DFT results

Task: estimate the r2SCAN+rVV10 result for Gd-doped polar orthorhombic ZrO2 (Pca2₁) with Gd on 12.5% of cation sites and charge-compensating vacancies on 3.12% of O sites (lattice-matched to the polar phase's (001) plane under +2% biaxial strain, own minimum-energy orientation, cation disorder from a single Zr28Gd4O62 SQS) (remark: not checked against measurements).
Answer: pseudocubic lattice parameter, shortest axis 5.054 angstrom, median of the three pseudocubic lattice parameters 5.212 angstrom and maximum pseudocubic lattice parameter 5.399 angstrom

Q: What does GGA-PBEsol give for tetragonal (P42/nmc) ZrO2 with Sn on 6.25% of the cation sites (clamped to the polar phase's (001) plane at -2% biaxial strain, in its own lowest orientation, one quasi-random Zr30Sn2O64 cell) (remark: not checked against measurements)?
A: The pseudocubic lattice parameter, shortest axis is 4.947 angstrom, the median of the three pseudocubic lattice parameters is 5.158 angstrom and the maximum pseudocubic lattice parameter is 5.213 angstrom.

Task: estimate the r²SCAN result for non-polar orthorhombic (Pbcn) Hf0.5Zr0.5O2 with S on 6.25% of the anion sites (fully relaxed, single Hf16Zr16O60S4 SQS) (remark: not checked against measurements).
Answer: pseudocubic lattice parameter, shortest axis 5.044 angstrom, median of the three pseudocubic lattice parameters 5.259 angstrom and maximum pseudocubic lattice parameter 5.745 angstrom

Task: estimate the r2SCAN+rVV10 result for HfO2 in the tetragonal P42/nmc phase with 3.12% anion-site N substitution and compensating vacancies on 1.56% of the O sites (in-plane lattice fixed to that of the (001)-oriented polar phase under 0% biaxial strain, own lowest-energy orientation, Hf32O61N2 supercell) (remark: not checked against measurements; the tetragonal cell is distorted, and is tetragonal only on average).
Answer: pseudocubic lattice parameter, shortest axis 5.020 angstrom, median of the three pseudocubic lattice parameters 5.078 angstrom and maximum pseudocubic lattice parameter 5.227 angstrom

Q: What does r²SCAN give for monoclinic ZrO2 (P21/c) in which aluminum takes 6.25% of the metal sites by successively filling neighboring metal planes normal to the polar phase's c axis and is compensated by vacancies at 1.56% of the oxygen positions (no external stress, supercell composition Zr30Al2O63) (remark: not checked against measurements)?
A: The pseudocubic lattice parameter, shortest axis is 5.146 angstrom, the median of the three pseudocubic lattice parameters is 5.186 angstrom and the maximum pseudocubic lattice parameter is 5.341 angstrom.

Task: estimate the r²SCAN result for Er-doped polar orthorhombic Hf0.5Zr0.5O2 (Pca2₁) with Er on 6.25% of cation sites and charge-compensating vacancies on 1.56% of O sites (lattice-matched to the polar phase's (111) plane under -2% biaxial strain, own minimum-energy orientation, cation disorder from a single Hf15Zr15Er2O63 SQS) (remark: not checked against measurements).
Answer: pseudocubic lattice parameter, shortest axis 5.044 angstrom, median of the three pseudocubic lattice parameters 5.075 angstrom and maximum pseudocubic lattice parameter 5.225 angstrom

Task: estimate the LDA result for Sr-substituted Pbca Hf0.5Zr0.5O2 (antipolar orthorhombic), Sr/(all cations) = 6.25%, compensating O vacancy site fraction = 3.12% (lattice-matched to the polar phase's (001) plane under +2% biaxial strain, own minimum-energy orientation, cation disorder from a single Hf15Zr15Sr2O62 SQS) (remark: not checked against measurements).
Answer: pseudocubic lattice parameter, shortest axis 4.904 angstrom, median of the three pseudocubic lattice parameters 5.102 angstrom and maximum pseudocubic lattice parameter 5.324 angstrom

Task: estimate the r²SCAN result for antipolar orthorhombic (Pbca) Hf0.5Zr0.5O2 with Ce on 12.5% of the cation sites (clamped to the polar phase's (001) plane at +2% biaxial strain, in its own lowest orientation, one quasi-random Hf14Zr14Ce4O64 cell) (remark: not checked against measurements).
Answer: pseudocubic lattice parameter, shortest axis 5.004 angstrom, median of the three pseudocubic lattice parameters 5.207 angstrom and maximum pseudocubic lattice parameter 5.411 angstrom

Task: estimate the r²SCAN result for HfO2 with the monoclinic P21/c structure, Pr acceptors on 18.8% of the cation sublattice, O-site vacancies (4.69%) providing charge compensation (fully relaxed, single Hf26Pr6O61 SQS) (remark: not checked against measurements).
Answer: pseudocubic lattice parameter, shortest axis 5.214 angstrom, median of the three pseudocubic lattice parameters 5.259 angstrom and maximum pseudocubic lattice parameter 5.353 angstrom

Q: What does GGA-PBEsol give for antipolar orthorhombic (Pbca) Hf0.75Zr0.25O2 doped with 3.12 cat.% Si (fully relaxed, single Hf23Zr8SiO64 SQS) (remark: not checked against measurements)?
A: The pseudocubic lattice parameter, shortest axis is 4.989 angstrom, the median of the three pseudocubic lattice parameters is 5.051 angstrom and the maximum pseudocubic lattice parameter is 5.209 angstrom.

Q: What does LDA give for Hf0.5Zr0.5O2 + 6.25 at.% Ba + 12.5 at.% Nb (cation basis), orthorhombic Pbca, antipolar (fully relaxed, single Hf13Zr13Nb4Ba2O64 SQS) (remark: not checked against measurements)?
A: The pseudocubic lattice parameter, shortest axis is 4.999 angstrom, the median of the three pseudocubic lattice parameters is 5.045 angstrom and the maximum pseudocubic lattice parameter is 5.224 angstrom.

Task: estimate the r²SCAN result for monoclinic (P21/c) Hf0.5Zr0.5O2 with Si on 6.25% of the cation sites and Ce on 6.25% of the cation sites (stress-free, one quasi-random Hf14Zr14Si2Ce2O64 cell) (remark: not checked against measurements; the monoclinic phase is strongly distorted).
Answer: pseudocubic lattice parameter, shortest axis 5.148 angstrom, median of the three pseudocubic lattice parameters 5.151 angstrom and maximum pseudocubic lattice parameter 5.391 angstrom

Q: What does r2SCAN+rVV10 give for antipolar orthorhombic (Pbca) HfO2 doped with 6.25 cat.% Sn (lattice-matched to the polar phase's (111) plane under +2% biaxial strain, own minimum-energy orientation, cation disorder from a single Hf30Sn2O64 SQS) (remark: not checked against measurements)?
A: The pseudocubic lattice parameter, shortest axis is 5.045 angstrom, the median of the three pseudocubic lattice parameters is 5.087 angstrom and the maximum pseudocubic lattice parameter is 5.265 angstrom.

Q: What does r2SCAN+rVV10 give for vacancy-containing ZrO2, antipolar o-phase (Pbca), 1.56% of O lattice sites unoccupied without compensation (in-plane lattice fixed to that of the (001)-oriented polar phase under +2% biaxial strain, own lowest-energy orientation, Zr32O63 supercell) (remark: not checked against measurements)?
A: The pseudocubic lattice parameter, shortest axis is 4.948 angstrom, the median of the three pseudocubic lattice parameters is 5.163 angstrom and the maximum pseudocubic lattice parameter is 5.375 angstrom.

Task: estimate the LDA result for Ga-substituted Pbca ZrO2 (antipolar orthorhombic), Ga/(all cations) = 6.25%, compensating O vacancy site fraction = 1.56% (lattice-matched to the polar phase's (001) plane under 0% biaxial strain, own minimum-energy orientation, cation disorder from a single Zr30Ga2O63 SQS) (remark: not checked against measurements).
Answer: pseudocubic lattice parameter, shortest axis 4.983 angstrom, median of the three pseudocubic lattice parameters 5.007 angstrom and maximum pseudocubic lattice parameter 5.197 angstrom

Task: estimate the LDA result for Sc-substituted Pbca HfO2 (antipolar orthorhombic), Sc/(all cations) = 6.25%, compensating O vacancy site fraction = 1.56% (lattice-matched to the polar phase's (111) plane under -1% biaxial strain, own minimum-energy orientation, cation disorder from a single Hf30Sc2O63 SQS) (remark: not checked against measurements).
Answer: pseudocubic lattice parameter, shortest axis 4.940 angstrom, median of the three pseudocubic lattice parameters 4.992 angstrom and maximum pseudocubic lattice parameter 5.160 angstrom

Task: estimate the LDA result for La-substituted Pbca HfO2 (antipolar orthorhombic), La/(all cations) = 6.25%, compensating O vacancy site fraction = 1.56% (lattice-matched to the polar phase's (001) plane under +1% biaxial strain, own minimum-energy orientation, cation disorder from a single Hf30La2O63 SQS) (remark: not checked against measurements).
Answer: pseudocubic lattice parameter, shortest axis 4.947 angstrom, median of the three pseudocubic lattice parameters 5.053 angstrom and maximum pseudocubic lattice parameter 5.263 angstrom

Task: estimate the r2SCAN+rVV10 result for antipolar orthorhombic (Pbca) ZrO2 with N on 1.56% of the anion sites and Cl on 1.56% of the anion sites (stress-free, Zr32O62NCl cell) (remark: not checked against measurements).
Answer: pseudocubic lattice parameter, shortest axis 5.052 angstrom, median of the three pseudocubic lattice parameters 5.103 angstrom and maximum pseudocubic lattice parameter 5.276 angstrom

Task: estimate the r²SCAN result for tetragonal (P42/nmc) HfO2 with Ca on 6.25% of the cation sites and W on 6.25% of the cation sites (stress-free, one quasi-random Hf28Ca2W2O64 cell) (remark: not checked against measurements; the tetragonal cell is distorted, and is tetragonal only on average).
Answer: pseudocubic lattice parameter, shortest axis 5.076 angstrom, median of the three pseudocubic lattice parameters 5.087 angstrom and maximum pseudocubic lattice parameter 5.289 angstrom

Q: What does r2SCAN+rVV10 give for aluminum-doped tetragonal Hf0.75Zr0.25O2 (space group P42/nmc) with Al on 6.25% of its cation sites and compensating vacancies on 1.56% of its O sites (fully relaxed, single Hf23Zr7Al2O63 SQS) (remark: not checked against measurements; the tetragonal cell is distorted, and is tetragonal only on average)?
A: The pseudocubic lattice parameter, shortest axis is 5.051 angstrom, the median of the three pseudocubic lattice parameters is 5.055 angstrom and the maximum pseudocubic lattice parameter is 5.170 angstrom.

Task: estimate the GGA-PBEsol result for antipolar orthorhombic (Pbca) Hf0.75Zr0.25O2 doped with 6.25 cat.% Ti (fully relaxed, single Hf23Zr7Ti2O64 SQS) (remark: not checked against measurements).
Answer: pseudocubic lattice parameter, shortest axis 4.979 angstrom, median of the three pseudocubic lattice parameters 5.037 angstrom and maximum pseudocubic lattice parameter 5.209 angstrom

Q: What does LDA give for non-polar orthorhombic (Pbcn) HfO2 with Y on 6.25% of the cation sites and W on 3.12% of the cation sites (stress-free, one quasi-random Hf29Y2WO64 cell) (remark: not checked against measurements)?
A: The pseudocubic lattice parameter, shortest axis is 4.904 angstrom, the median of the three pseudocubic lattice parameters is 5.154 angstrom and the maximum pseudocubic lattice parameter is 5.644 angstrom.

Q: What does GGA-PBEsol give for ZrO2 + 6.25 at.% Y + 6.25 at.% V (cation basis), orthorhombic Pbca, antipolar (fully relaxed, single Zr28Y2V2O64 SQS) (remark: not checked against measurements)?
A: The pseudocubic lattice parameter, shortest axis is 5.016 angstrom, the median of the three pseudocubic lattice parameters is 5.071 angstrom and the maximum pseudocubic lattice parameter is 5.237 angstrom.

Task: estimate the GGA-PBEsol result for Ba-substituted Pbca Hf0.5Zr0.5O2 (antipolar orthorhombic), Ba/(all cations) = 6.25%, compensating O vacancy site fraction = 3.12% (lattice-matched to the polar phase's (001) plane under -2% biaxial strain, own minimum-energy orientation, cation disorder from a single Hf15Zr15Ba2O62 SQS) (remark: not checked against measurements).
Answer: pseudocubic lattice parameter, shortest axis 4.932 angstrom, median of the three pseudocubic lattice parameters 5.180 angstrom and maximum pseudocubic lattice parameter 5.288 angstrom